First-principles data

Crystal & Symmetry & Case & Method & Result \\
\hline
cubic La$_3$Pb & Pm$\bar{3}$m & - & PBEsol & formation energy -0.4 eV/atom \\
MoSTe & - & freestanding sheet, two stacked monolayers, same orientation, sulfur over hollow sites & PET-OMAD-S+D3(BJ) (machine-learned potential) & binding energy of the two layers 1.050 J/m² \\